First-principles data

Compound  Symmetry  Case  Method  Remark  Result
Ti(N(CH3)2)2Cl adsorbed on Si/Ti-terminated Ti5Si3(0001)  -  -  rev-vdW-DF2  the program warned about an electronic state  internal Ti-Cl bond length of the adsorbate 2.45 Å
bixbyite In2O3  Ia-3  Mo on In's site, charge +2, spin 1/2, on the In site with 6 O at a mean 2.19 Å, about C2 symmetry, nucleus: In with 6 O at 2.10 to 2.44 Å, 3.44 Å from the atom with the most spin, mean of 2 alike  r2SCAN on HSE06 geometries  the isotropic part lacks core polarization  isotropic part of the ¹¹⁵In hyperfine interaction 42.7 MHz; axial component of the ¹¹⁵In hyperfine tensor, (A∥ − a_iso)/2 0.54 MHz
MgZnO2, Pmc2₁ phase, with 12.5% of Zn replaced by In (2.6 × 10^21 cm^-3)  -  ordered alloy, periodic array of neutral dopants, at the undoped r2SCAN lattice, no spin-orbit coupling  LAK on r2SCAN geometries  not checked against measurements  free-electron-to-donor ratio n/N_D 1
H2O2* on CO-precovered Ir(111), 7.8 CO nm⁻²  -  1.03 nm² cell  rev-vdW-DF2  this method missed its lab check on clean surfaces  E_ad (negative = bound) -0.38 eV